At the r2SCAN meta-GGA level, WCr3 (Fm-3m) shows a CIE L* of 81, a redness (a*) of 2, a colour coordinate b* of -2 and a CIELAB chroma C* of 3.
At the r²SCAN+rVV10 level, hexagonal CsMo3Se3 (P6_3/m) shows a CIE L* of 67, a redness (a*) of -1, a colour coordinate b* of -5 and a CIELAB chroma C* of 5.
According to r2SCAN meta-GGA, cubic LaIr2 (Fd-3m) has a CIE L* of 83, a redness (a*) of 3, a colour coordinate b* of 7 and a CIELAB chroma C* of 8.
At the r2SCAN meta-GGA level, tetragonal Ba2Pd4AgIn3 (P-4m2) shows a CIE L* of 80, a redness (a*) of 3, a colour coordinate b* of 14 and a CIELAB chroma C* of 14.
According to r2SCAN meta-GGA, tetragonal MnFeAl (I4mm) has a CIE L* of 76, a redness (a*) of 1, a colour coordinate b* of 4 and a CIELAB chroma C* of 4.
According to r2SCAN meta-GGA, orthorhombic Ca2Ag5Au4 (Fmmm) has a CIE L* of 87, a redness (a*) of -2, a colour coordinate b* of 11 and a CIELAB chroma C* of 11.
At the r2SCAN meta-GGA level, tetragonal Ti2Pd2In (P4/mbm) shows a CIE L* of 81, a redness (a*) of -1, a colour coordinate b* of 4 and a CIELAB chroma C* of 4.
At the r2SCAN meta-GGA level, trigonal Ca2Zn6Al (P-3m1) shows a CIE L* of 89, a redness (a*) of 1, a colour coordinate b* of 6 and a CIELAB chroma C* of 6.
According to r2SCAN meta-GGA, Zr4AgN2 (Cmcm) has a CIE L* of 76, a redness (a*) of -2, a colour coordinate b* of 6 and a CIELAB chroma C* of 6.
According to r2SCAN meta-GGA, tetragonal CaPd2In2 (P4/nmm) has a CIE L* of 88, a redness (a*) of -5, a colour coordinate b* of 15 and a CIELAB chroma C* of 16.
At the r2SCAN meta-GGA level, orthorhombic MgZn6Ga6 (Immm) shows a CIE L* of 94, a redness (a*) of 0.00, a colour coordinate b* of 0.00 and a CIELAB chroma C* of 0.00.
According to r2SCAN meta-GGA, rhombohedral Sc8Ge3Se4S (R-3m) has a CIE L* of 69, a redness (a*) of 2, a colour coordinate b* of 4 and a CIELAB chroma C* of 5.
According to r2SCAN meta-GGA, tetragonal Pd4AuIn3 (P4/mmm) has a CIE L* of 74, a redness (a*) of 13, a colour coordinate b* of 9 and a CIELAB chroma C* of 15.
At the r2SCAN meta-GGA level, G-phase Ti6Ni16Ge7 shows a CIE L* of 79, a redness (a*) of 3, a colour coordinate b* of 1 and a CIELAB chroma C* of 3.
According to r2SCAN meta-GGA, Ag3As (Pm-3m) has a CIE L* of 80, a redness (a*) of -4, a colour coordinate b* of 14 and a CIELAB chroma C* of 15.
At the r2SCAN meta-GGA level, tetragonal Mn3Ge (I4/mmm) shows a CIE L* of 77, a redness (a*) of 0.00, a colour coordinate b* of 4 and a CIELAB chroma C* of 4.
At the r2SCAN meta-GGA level, Y2CoRhB2N2 (P-4m2) shows a CIE L* of 68, a redness (a*) of 5, a colour coordinate b* of 2 and a CIELAB chroma C* of 6.
At the r²SCAN+U level, trigonal Sr3Mn2GaO9 (P-3m1) shows a CIE L* of 55, a redness (a*) of -4, a colour coordinate b* of -1 and a CIELAB chroma C* of 4.
At the r2SCAN meta-GGA level, orthorhombic La6AgIn5 (Cmmm) shows a CIE L* of 80, a redness (a*) of -4, a colour coordinate b* of 2 and a CIELAB chroma C* of 5.
According to r2SCAN meta-GGA, hexagonal Mn3Sn2Ge (P6/mmm) has a CIE L* of 78, a redness (a*) of -2, a colour coordinate b* of 7 and a CIELAB chroma C* of 7.
At the r2SCAN meta-GGA level, monoclinic Rh6Pt (C2/m) shows a CIE L* of 92, a redness (a*) of 0.00, a colour coordinate b* of 3 and a CIELAB chroma C* of 3.
According to r2SCAN meta-GGA, Hf2ZnN (R-3m) has a CIE L* of 79, a redness (a*) of -2, a colour coordinate b* of 2 and a CIELAB chroma C* of 3.
At the r2SCAN meta-GGA level, Mn2IrSi (F-43m) shows a CIE L* of 76, a redness (a*) of -3, a colour coordinate b* of 3 and a CIELAB chroma C* of 4.
According to r2SCAN meta-GGA, tetragonal Ni7AlGe2 (I4/mmm) has a CIE L* of 81, a redness (a*) of 2, a colour coordinate b* of 8 and a CIELAB chroma C* of 8.
According to r²SCAN+rVV10, monoclinic Y6SnGe2Se3 (C2/m) has a CIE L* of 66, a redness (a*) of -1, a colour coordinate b* of 1 and a CIELAB chroma C* of 2.
At the r2SCAN meta-GGA level, orthorhombic Cu2GaSe3 (Imm2) shows a CIE L* of 49, a redness (a*) of -6, a colour coordinate b* of -11 and a CIELAB chroma C* of 12.
According to r2SCAN meta-GGA, tetragonal TiPd9Sn2 (P4/mmm) has a CIE L* of 85, a redness (a*) of -3, a colour coordinate b* of 6 and a CIELAB chroma C* of 6.
According to r2SCAN meta-GGA, tetragonal Mg2AgIn (P4/mmm) has a CIE L* of 92, a redness (a*) of -1, a colour coordinate b* of 0.00 and a CIELAB chroma C* of 1.
At the r2SCAN meta-GGA level, orthorhombic SrRhZn (Pnma) shows a CIE L* of 78, a redness (a*) of 0.00, a colour coordinate b* of 0.00 and a CIELAB chroma C* of 0.00.
At the r²SCAN+rVV10 level, rhombohedral InZrS2 (R-3m) shows a CIE L* of 65, a redness (a*) of 11, a colour coordinate b* of -13 and a CIELAB chroma C* of 17.
At the r2SCAN meta-GGA level, orthorhombic GdZn2 (Imma) shows a CIE L* of 79, a redness (a*) of 0.00, a colour coordinate b* of 11 and a CIELAB chroma C* of 11.
At the r2SCAN meta-GGA level, tetragonal Sr2Mg5Ga3 (P-4m2) shows a CIE L* of 84, a redness (a*) of -3, a colour coordinate b* of -2 and a CIELAB chroma C* of 3.